Computed values

Within transition-state theory on r2SCAN+rVV10, the reaction phenol → OPh* + H* (by O-H scission, opening one of the surface's Si-O bonds) on methyl-functionalized amorphous SiO2 (model of SiOCH) with 2.8 Si-CH3/nm² and 1.4 OH/nm² (1.45 nm² slab cell, gas phase at 10 Pa) (remark: this method missed its lab check on sticking probabilities; one patch of a glass that a learned potential made; the slab may have a lower form) is found to have an Arrhenius activation energy for reaction from the adsorbed state (250 °C) of 1.07 eV, a log10 of the forward prefactor in s⁻¹ at 250 °C, with the adsorbed state as the initial state of 12.5, a base-10 logarithm of the unimolecular rate constant from the adsorbed state in s⁻¹ at 250 °C of 2.3, a log10 of the reverse rate constant in s⁻¹ at 250 °C of 2.1 and a log10 of the forward rate per site in s⁻¹ at 250 °C, ignoring the reverse reaction of -3.9.
The reaction N-H* + HfCpCl3 → N-Hf(C5H5)Cl2* + HCl (HfCpCl3 = trichloro(cyclopentadienyl)hafnium) at a full inhibitor layer of acetic acid (bound by AcOH + NH2* → C2H3O2* + NH3; 4.3 per nm²), less one molecule per cell, on amorphous Si3N4 with 4.3 NH2 and 4.3 NH per nm² (1.16 nm² cell, gas at 10 Pa) was studied in transition-state theory on ωB97M-V//r2SCAN+rVV10 (remark: not checked against measurements; its edge-sharing tetrahedra may be unusually reactive; one patch of a glass that a learned potential made; the slab has a lower form; with estimated vibrations), where its Arrhenius activation energy for reaction from the adsorbed state (250 °C) equals 1.72 eV, its base-10 logarithm of the unimolecular rate constant from the adsorbed state in s⁻¹ at 250 °C equals -3.5 and its log10 of the reactive sticking coefficient at 250 °C equals -7.9.